Simulation summary

We ran PBEsol (partly with r2SCAN force constants) + T-matrix and Boltzmann transport on a sodium interstitial defect in 3C-SiC (charge state +1, free-carrier scattering neglected, defect concentration 1 × 10²⁰ cm⁻³) (remark: the same calculation in r2SCAN missed its lab check on dopants that give free carriers; the defect's scattering is probably a little low) and found that its avg. phonon-defect scattering rate (ΔIFC only, f = 2 THz) is 0.12 ns⁻¹, its avg. phonon-defect scattering rate (ΔIFC only, f = 3 THz) is 0.69 ns⁻¹, its avg. phonon-defect scattering rate (ΔIFC only, f = 4 THz) is 2.6 ns⁻¹, its avg. phonon-defect scattering rate (ΔIFC only, f = 6 THz) is 16 ns⁻¹, its avg. phonon-defect scattering rate (ΔIFC only, f = 8 THz) is 78 ns⁻¹ and its avg. phonon-defect scattering rate (ΔIFC only, f = 12 THz) is 190 ns⁻¹.
When an aluminum interstitial defect in zinc-blende GaAs (charge state +1, free-carrier scattering neglected, defect concentration 1 × 10²⁰ cm⁻³) is calculated with r2SCAN + T-matrix and Boltzmann transport (remark: this method missed its lab check on dopants that give free carriers; the defect's scattering is probably a little low), the avg. phonon-defect scattering rate (ΔIFC only, f = 0.5 THz) is 0.043 ns⁻¹, the avg. phonon-defect scattering rate (ΔIFC only, f = 1 THz) is 1.0 ns⁻¹, the avg. phonon-defect scattering rate (ΔIFC only, f = 1.5 THz) is 29 ns⁻¹, the avg. phonon-defect scattering rate (ΔIFC only, f = 2 THz) is 81 ns⁻¹, the avg. phonon-defect scattering rate (ΔIFC only, f = 3 THz) is 78 ns⁻¹ and the avg. phonon-defect scattering rate (ΔIFC only, f = 4 THz) is 94 ns⁻¹.